Computed values

bare Cu(111), full inhibitor layer of butanethiol (bound by BuSH → C4H9S* + ½ H2), 1.48 nm² cell, 6.1 molecules per nm² by r²SCAN+rVV10 → maximum opening diameter after the weakest-bound molecule is lost 2.2 angstrom, A_vdW/A_surface, with A_vdW the area covered by the molecules' van der Waals spheres 0.97, largest opening diameter 0.4 angstrom, mean h_top of the molecules, measured from the surface 7.9 angstrom